{"compound": "amorphous InGaZnO4 of low density (4.75 g/cm³)", "system": "O atom (neighbours Ga at 1.83 Å (which has 4 O), Zn at 1.86 Å (3 O), Ga at 1.92 Å (3 O); 2.27 Å from the defect) at an O vacancy (charge 0; the missing O was bonded to 1 In, 1 Ga and 1 Zn; nearest metals Ga at 1.5 Å, In at 1.9 Å, Zn at 2.2 Å, Ga at 3.3 Å and Ga at 3.4 Å), 1 eV broadening, energy scale calibrated to ZnO's measured peak", "method": "r²SCAN with a full core hole", "remark": "not checked against measurements; a learned potential made the glass", "maximum cross-section σ_max of the 1st of 2 O K-edge absorption peaks [Mb]": 1.06, "oxygen K-edge photoabsorption cross section at peak 2 of 2 [Mb]": 0.95}